First-principles data

Crystal  Case  Functional  Quadrupole coupling eQVzz/h of ¹⁴N [MHz]  Net spin on the atom (in its Voronoi cell) [electrons]
w-AlN  zinc–lithium defect pair (Zn_Al–Li_Al), charge -1, spin 1, about Cs symmetry, nucleus: N with 3 Al at 1.85 to 1.86 Å and 1 Zn at 2.04 Å, 5.19 Å from the atom with the most spin  r²SCAN on HSE06 geometries  1.20  0.102